First-principles data

[r2SCAN+U+rVV10] GaMoO₃ (P2₁/m): density = 5.67 g/cm³, energy above competing phases = 92 meV/atom
[r2SCAN+rVV10] Tl₂Zr₃Te₆ (C2/m): calculated band gap = 0.0 eV
[r²SCAN] Nb₄GaB (Cmcm): density = 8.16 g/cm³, energy above competing phases = 98 meV/atom, cohesive energy = 6.18 eV/atom, states at Fermi level = 0.51 per eV per atom
[r2SCANh] Cu₂CdSnTe₂S₂ (Fmm2): calculated least direct gap = 0.60 eV, density = 5.54 g/cm³, energy above competing phases = 48 meV/atom